Computed values

Tl2ZnTe2 in Ibam, no. 72 was studied in G0W0 with spin-orbit coupling, where its calculated energy band gap equals 1.05 eV.

Within the study of doping limits (r²SCAN, against HSE06's band edges), ZnZrSn5O13 in C2/m, no. 12 is found to have a p-type Fermi level limit above E_v of 1.75 eV and an n-type Fermi-level pinning position below the conduction band edge of -0.21 eV.